Task: estimate the r2SCAN+rVV10 result for O5 Pb2 Zr1 (P21/c, No. 14).
Answer: calculated band gap 1.4 eV

Task: estimate the HSE06 hybrid DFT result for Cu1 In1 Mg2 Se4 (I-42m, No. 121).
Answer: calculated band gap 1.9 eV

Q: What does r2SCAN meta-GGA give for B1 Mn2 N1 (P63/mmc, No. 194)?
A: The site magnetic moment (max.) is 2.31 Bohr magnetons, the saturation magnetization is 0.00 T, the magnitude of the spin polarisation of the Fermi-level density of states is 0.00 % and the energy gain of the FM state over the most stable alternative spin configuration is -186 meV per magnetic atom.

Q: What does r2SCAN+rVV10 give for Ir2 O7 Ti1 (Pnna, No. 52)?
A: The ΔEf is -1.5 eV per atom.

Task: estimate the r2SCAN+rVV10 result for Ag1 Ba1 Sb1 (I41md, No. 109).
Answer: calculated minimum direct energy gap 0.52 eV

Q: What does r2SCAN meta-GGA give for Au1 Bi1 W5 (P2/m, No. 10)?
A: The atomic volume is 19 Å^3/atom.

Q: What does r2SCAN+U+rVV10 give for Cl7 Fe2 K2 (Imma, No. 74) (remark: the magnetic order is undecided)?
A: The site magnetic moment (max.) is 4.05 Bohr magnetons, the saturation magnetization is 0.04 T and the energy gain of the FM state over the most stable alternative spin configuration is -52 meV per magnetic atom.

Q: What does r2SCAN+rVV10 give for MgZn2Be2Te5 (Pna21)?
A: The magnetic moment is 0.0 Bohr magnetons per atom.